When a missing Si atom in zinc-blende SiGe (an ordered alloy, charge -1, spin 3/2, about Td symmetry, nucleus: Ge with 4 Si at 2.40 to 2.41 Å, 4.07 Å from the atom with the most spin, mean of 12 alike) is calculated with hybrid DFT (HSE06) (remark: the isotropic part lacks core polarization), the isotropic ⁷³Ge hyperfine constant is -3.28 MHz and the uniaxial part (A∥ − A_iso)/2 of the Ge-73 hyperfine tensor is -0.66 MHz. When a lattice vacancy in diamond-cubic germanium (at the measured lattice, charge -3, spin 1/2, about C1 symmetry, nucleus: Ge with 3 Ge at 2.49 to 2.54 Å, 3.19 Å from the atom with the most spin) is calculated with hybrid DFT (HSE06) (remark: probably depends on the cell's size; sensitive to the k-mesh; the isotropic part lacks core polarization), the isotropic ⁷³Ge hyperfine constant is -144 MHz and the uniaxial part (A∥ − A_iso)/2 of the Ge-73 hyperfine tensor is -4.97 MHz.